Calculated properties

When the gas-phase dissociation ZrCp(NMe2) → ZrCp + NMe2 is calculated with CCSD(T)//ωB97X-D3(BJ) (remark: not checked against measurements; a ground state's spin is unsure), the bond dissociation energy at 0 K is 4.00 eV.
When the gas-phase dissociation Hf(NHMe)(NMe2)3 → Hf(NHMe)(NMe2)2 + NMe2 is calculated with B2GP-PLYP-D3(BJ)//ωB97X-D3(BJ) (remark: not checked against measurements), the bond dissociation energy at 0 K is 4.16 eV.
We ran CCSD(T)//ωB97X-D3(BJ) on the gas-phase dissociation AuCl(PF3) → Au(PF3) + Cl (remark: not checked against measurements) and found that its bond dissociation energy at 0 K is 4.50 eV.
When the gas-phase dissociation LaCp2(SH) → LaCp2 + SH is calculated with PBE0-D3(BJ)//ωB97X-D3(BJ) (remark: not checked against measurements), the bond dissociation energy at 0 K is 3.97 eV.
When the gas-phase dissociation WO2(OtBu)2 → WO2(OtBu) + OtBu is calculated with r2SCAN-D4//ωB97X-D3(BJ) (remark: not checked against measurements), the bond dissociation energy at 0 K is 4.76 eV.
We ran ωB97M-V//ωB97X-D3(BJ) on the dissociation of gaseous AsCl2(NiPr2) into AsCl2 and NiPr2 (remark: not checked against measurements) and found that its bond dissociation energy at 0 K is 2.54 eV.
When the gas-phase dissociation Co(acac)(C4H6) → Co(C4H6) + acac (acac: acetylacetonato, ligand: butadiene) is calculated with r2SCAN-D4//ωB97X-D3(BJ) (remark: not checked against measurements; a ground state's spin is unsure), the bond dissociation energy at 0 K is 4.50 eV.
We ran ωB97M-V//ωB97X-D3(BJ) on the dissociation of gaseous LaCl2(NiPr2) into LaCl2 and NiPr2 (remark: not checked against measurements) and found that its bond dissociation energy at 0 K is 3.88 eV.